{"compound": "dissociation of an isolated GaCl2(OH2) molecule into GaCl(OH2) and Cl⁻ upon capture of a free electron", "method": "ωB97M-V//ωB97X-D3(BJ)", "remark": "not checked against measurements", "thermochemical threshold energy at 0 K [eV]": -1.32}
{"compound": "wurtzite AlN with Mg on 8.33% of the cation sites and Hf on 8.33% of the cation sites", "system": "(0001) film at +1% biaxial strain, one quasi-random Al40Mg4Hf4N48 cell", "method": "r²SCAN", "remark": "the same calculation in r2SCAN+rVV10 missed its lab check", "optical permittivity perpendicular to c": 4.49, "optical permittivity along c": 4.73}
{"compound": "bare TiN(100) slab", "system": "RuO4 adsorbed on a full inhibitor layer of ethanethiol (bound by EtSH → C2H5S* + ½ H2; 5.0 per nm²), supercell area 1.78 nm², p_gas = 10 Pa", "method": "transition-state theory on r2SCAN+rVV10", "remark": "not checked against measurements; the adsorbed precursor is ionized, so this holds only at about one per cell; with estimated vibrations", "log10 of the equilibrium fractional coverage by the intact molecule, ignoring reactions (250 °C)": -5.3}
{"compound": "amorphous InGaZnO4 (cooled at 270 K/ps)", "system": "Zn atom (bonded to 4 O; 4.00 Å from the defect) at interstitial H (charge -1; as a hydroxyl; nearest metals Ga at 2.2 Å, Ga at 2.3 Å, Ga at 2.6 Å, Zn at 2.7 Å and Ga at 2.8 Å)", "method": "r²SCAN", "remark": "such values missed their lab check; a learned potential made the glass; metals trap two of the electrons, and in HSE06 such forms are almost never as stable as charge +1; includes a lasting rearrangement of the glass", "quadrupole coupling C_Q of ⁶⁷Zn [MHz]": 36.9, "field-gradient asymmetry η": 0.40}
{"compound": "a-SiBCN containing 8 at.% H (Si28B24N54C8H10 cell)", "system": "reaction Si-N + HF → Si-F + H-N of one molecule with one Si-N bond, lowest value found among bonds of this type", "method": "r2SCAN+rVV10", "remark": "barely checked against measurements; the glass is a bond-switching model; this glass's gap and easiest reactions may be those of defects; probably about 0.2 eV too low, to judge by coupled cluster on molecules; the molecule may have easier ways to react; the attacked bond doesn't fully break", "transition-state energy (relative to the free gas and the empty glass) [eV]": -0.74}
{"compound": "reaction Pt(CH3)2(cod)* → Pt(CH2)(CH3)(cod)* + H* on Si-terminated PtSi(011) (axes b < a < c)", "system": "cod: 1,5-cyclooctadiene", "method": "r2SCAN+rVV10//rev-vdW-DF2", "remark": "the same calculation in rev-vdW-DF2 missed its lab check; it probably has a faster way to split", "activation barrier from the adsorbed reactant [eV]": 1.29, "energy of the transition state relative to the gas-phase reactant [eV]": -1.20}
{"compound": "SiHBr3* → SiHBr2* + Br* on the Si-terminated TaSi2(10-12) surface", "method": "rev-vdW-DF2", "remark": "a lower path, on which other bonds change too, may exist", "Br-Si distance in the transition state (breaking bond) [Å]": 2.35, "magnitude of the transition state's imaginary frequency (rigid slab) [cm-1]": 47, "net Bader charge on the adsorbate in the transition state [e]": -0.18, "zero-point correction to the forward barrier [eV]": -0.04}
{"compound": "formation of [Ta(C2H6O7P2)(OH)3(H2O)] from [TaO(OH)3(H2O)2] and C2H8O7P2 in aqueous solution with release of 2 H2O", "system": "ligand, in any protonation state: 1-hydroxyethane-1,1-diphosphonate", "method": "LC-ωPBE-D3(BJ)/SMD//B3LYP-D4 with no outer waters", "remark": "not checked against measurements, and ωB97M-V/SMD's mean absolute error on binding constants is 8.1 log units", "log10 of the equilibrium constant at 25 °C": 19.6}
{"compound": "TiSi2O6 glass", "system": "reaction Ti-O + H2O → Ti-OH + H-O of one molecule with one Ti-O bond, one bond selected for low TS and product energies, r = 2.18 Å, CN(attacked Ti) = 6 O, CN(leaving O) = 3 Ti, angles to the bond at the leaving atom 92° and 98°", "method": "r2SCAN on r2SCAN+rVV10 geometries", "remark": "barely checked against measurements; a learned potential made the glass; other bonds change too; probably about 0.2 eV too low, to judge by coupled cluster on molecules; the search is unsure in glasses with a metal", "transition-state energy (relative to the free gas and the empty glass) [eV]": -0.37, "activation barrier (from the molecule's lowest state beside the bond) [eV]": 0.51}
{"compound": "amorphous In-Ga-Zn oxide (In:Ga:Zn = 5:1:3)", "system": "O atom (bonded to 3 In and 1 Zn at 2.05 to 2.48 Å), defect-free, quenched sample 4", "method": "r2SCAN with semicore states", "remark": "such values missed their lab check; a learned potential made the glass", "quadrupole coupling C_Q of ¹⁷O [MHz]": 2.35}
{"compound": "amorphous indium gallium oxide with an atomic In:Ga ratio of 1:2", "system": "O atom (bonded to 1 In and 3 Ga at 1.89 to 2.55 Å), no defects, quench #1", "method": "r²SCAN", "remark": "such values missed their lab check; a learned potential made the glass", "quadrupole coupling C_Q of ¹⁷O [MHz]": 1.77, "field-gradient asymmetry η": 0.79}
{"compound": "4H-SiC(000-1), with one F on each top C atom", "system": "etch step F2(g) → F (near the surface, with no covalent bond to it) + F (on its neighbour Si), with the surface's C-Si parted (the first reaction of F2 near the C-Si back bond of (*Si)3CF), 0.98 nm² supercell", "method": "transition-state theory on RPBE//r2SCAN+rVV10", "remark": "r2SCAN+rVV10 missed its lab check on barriers; another bond may react more easily; on the hexagonally stacked one of this polytype's two terraces", "log10 of the rate of crossing the barrier in s⁻¹ (from the gas at 1 Torr, per free site, 25 °C)": -26.2, "log10 of the rate of crossing the barrier in s⁻¹ (from the gas at 1 Torr, per free site, 250 °C)": -13.9, "log10 of the rate of crossing the barrier in s⁻¹ (from the gas at 1 Torr, per free site, 600 °C)": -7.2}
{"compound": "Ge(100)-(2×1), with one H on each dimer atom", "system": "reaction Ge-H* + AlMe3 → Ge-AlMe2* + CH4 (ligand exchange on a hydrogen-ended surface), 1.28 nm² cell", "method": "r2SCAN+rVV10", "zero-point correction to the activation barrier (from the adsorbed state) [eV]": -0.01, "zero-point correction to the transition-state energy (relative to the separated reactants) [eV]": 0.03, "zero-point correction to the adsorption energy before reaction [eV]": 0.05, "zero-point correction to the reaction energy (from the separated reactants to the separated products) [eV]": 0.11}
{"compound": "wurtzite Al0.75Sc0.25N carrying Be on the cation sublattice at 8.33% site occupancy and O on the anion sublattice at 8.33% site occupancy", "system": "zero external stress, random alloy modelled by one Al32Sc12Be4N44O4 SQS", "method": "HSE", "longitudinal sound speed along c at open circuit [km/s]": 9.27}
{"compound": "amorphous In-Ga-Zn oxide (In:Ga:Zn = 1:1:2)", "system": "O atom (bonded to 2 Ga and 1 Zn; 3.70 Å from the defect) at an O vacancy holding one H (charge -1; as H on metal; the missing O was bonded to 1 In, 1 Ga and 2 Zn; nearest metals In at 1.7 Å, In at 2.1 Å, Zn at 2.2 Å, Ga at 2.7 Å and Zn at 3.2 Å)", "method": "r²SCAN", "remark": "such values missed their lab check; a learned potential made the glass; metals trap two of the electrons, and in HSE06 such forms are almost never as stable as charge +1; includes a lasting rearrangement of the glass", "quadrupole coupling C_Q of ¹⁷O [MHz]": 4.22, "field-gradient asymmetry η": 0.51}
{"compound": "gas-phase dissociative electron attachment e⁻ + AlMe2(OAc) → AlMe(OAc) + CH3⁻", "method": "ωB97M-V//ωB97X-D3(BJ)", "remark": "not checked against measurements", "thermochemical threshold energy at 0 K [eV]": 3.77}